First-principles data

crystal, system, method, remark, result
reaction Al(CH3)3* → Al(CH3)2* + CH3* on Al-terminated γ-TiAl(110) precovered with 19.0 Ti per nm², 1.37 nm² cell, rev-vdW-DF2, "the barrier may be too high, as the path starts above the reactants' lowest state; the surface itself rearranges; the layer rearranges into a lower form than its reference", aluminum-carbon distance in the activated complex (bond being broken) 2.59 angstrom; magnitude of the imaginary frequency at the transition state in the rigid-slab approximation 34 cm⁻¹; ZPE difference between transition state and initial state -0.07 eV
transfer of CH3CH(CH2)CH3 from adsorbed Al(CH3CH(CH2)CH3)Cl to the Al-terminated NiAl(100) surface leaving adsorbed AlCl, -, rev-vdW-DF2, "the saddle has no imaginary mode on a rigid slab; the barrier may be too low, as DFT didn't follow the whole path", "aluminum-carbon distance in the activated complex (bond being broken) 2.68 angstrom; q_ads(TS), net Bader charge -0.90 e; ZPE difference between transition state and initial state -0.05 eV"
elementary step Al(CH3)3* → Al(CH3)2* + CH3* over the Al termination of Al3Ti(110) covered by an additional 17.1 Al atoms per nm², 1.4 nm² cell, rev-vdW-DF2, the surface itself rearranges, "aluminum-carbon distance in the activated complex (bond being broken) 2.96 angstrom; magnitude of the imaginary frequency at the transition state in the rigid-slab approximation 49 cm⁻¹; q_ads(TS), net Bader charge -0.29 e; ZPE difference between transition state and initial state -0.02 eV"
reaction Al(Me-amd)(CH3)* → Al(Me-amd)* + CH3* on Al/Cu-terminated η2-CuAl(001) (axes b < c < a), "Me-amd: N,N'-dimethylacetamidinate", rev-vdW-DF2, -, "aluminum-carbon distance in the activated complex (bond being broken) 2.93 angstrom; magnitude of the imaginary frequency at the transition state in the rigid-slab approximation 66 cm⁻¹; q_ads(TS), net Bader charge 0.20 e; ZPE difference between transition state and initial state -0.03 eV"
AlH2(CH2CHCH2)(a) → AlH2(a) + CH2CHCH2(a) at the Al-terminated Ni2Al3(10-11) surface, -, rev-vdW-DF2, "the barrier may be too low, as DFT didn't follow the whole path", "aluminum-carbon distance in the activated complex (bond being broken) 2.65 angstrom; magnitude of the imaginary frequency at the transition state in the rigid-slab approximation 60 cm⁻¹; q_ads(TS), net Bader charge -2.28 e; ZPE difference between transition state and initial state -0.07 eV"
reaction Al(acac)(CH3)* → Al(acac)* + CH3* on Al/Ru-terminated RuAl(110), acac: acetylacetonate, rev-vdW-DF2, -, "aluminum-carbon distance in the activated complex (bond being broken) 2.45 angstrom; magnitude of the imaginary frequency at the transition state in the rigid-slab approximation 113 cm⁻¹; q_ads(TS), net Bader charge 0.77 e; ZPE difference between transition state and initial state 0.08 eV"
Al(CH3)3(ads) → Al(CH3)2(ads) + CH3(ads) on Co(0001), -, rev-vdW-DF2, it probably has a faster way to split; an earlier saddle may be higher; a reactant or product has no intact minimum; further bonds break past the saddle, "aluminum-carbon distance in the activated complex (bond being broken) 2.74 angstrom; magnitude of the imaginary frequency at the transition state in the rigid-slab approximation 73 cm⁻¹; q_ads(TS), net Bader charge 0.34 e"